Calculations on Hf$_{3}$VPd$_{12}$ (P4/mmm) with r2SCAN yield an unscreened plasma frequency of 2.97 eV, a √⟨v_F²⟩ of 5.42 ×10⁵ m/s, a bulk resistivity × electron mean free path of 38.1 ×10⁻¹⁶ Ω m², a smallest principal plasma frequency of 2.48 eV, a plasma frequency along the direction where it is highest of 3.19 eV and a resistivity–mean free path product along the best axis of 32.4 ×10⁻¹⁶ Ω m².
With r2SCAN, we obtain for BaSr$_{3}$Mg$_{4}$ (P4/mmm) an unscreened plasma frequency of 3.69 eV, a √⟨v_F²⟩ of 4.82 ×10⁵ m/s, a bulk resistivity × electron mean free path of 20.0 ×10⁻¹⁶ Ω m², a smallest principal plasma frequency of 3.09 eV, a plasma frequency along the direction where it is highest of 3.95 eV and a resistivity–mean free path product along the best axis of 17.1 ×10⁻¹⁶ Ω m².
With r2SCAN, we obtain for BaNiP (Cmce) an unscreened plasma frequency of 0.33 eV, a √⟨v_F²⟩ of 2.58 ×10⁵ m/s, a smallest principal plasma frequency of 0.13 eV, a plasma frequency along the direction where it is highest of 0.48 eV and a resistivity–mean free path product along the best axis of 898 ×10⁻¹⁶ Ω m².
Calculations on Ti$_{3}$MnRu$_{2}$Al$_{3}$ (P$\bar{6}$2m) with r2SCAN yield an unscreened plasma frequency of 2.43 eV, a √⟨v_F²⟩ of 2.76 ×10⁵ m/s, a bulk resistivity × electron mean free path of 24.4 ×10⁻¹⁶ Ω m², a smallest principal plasma frequency of 2.00 eV, a plasma frequency along the direction where it is highest of 3.11 eV and a resistivity–mean free path product along the best axis of 16.8 ×10⁻¹⁶ Ω m².